Computed values

| formula | space group | theory | net magnetic moment [μB per atom] | lab value |
|---|---|---|---|---|
| γ-nickel | - | r²SCAN+rVV10 | 0.74 | saturation moment per atom 0.6 μB (bulk value) |
| wurtzite gallium nitride | - | r²SCANh | 0.00 | - |
| ThMg2Ge2 | P4/mmm, tetragonal | r2SCAN | 0.00 | - |
| AlB2-type titanium diboride | - | r²SCAN+rVV10 | 0.00 | - |